First-principles data

MoTa (110) surface in Pm3̄m, 4.5 Å film
functional: PBEsol
WF: 4.61 eV

MoN₂W (112̄0) surface in P3m1, 8.7 Å film
functional: PBEsol
WF: 4.24 eV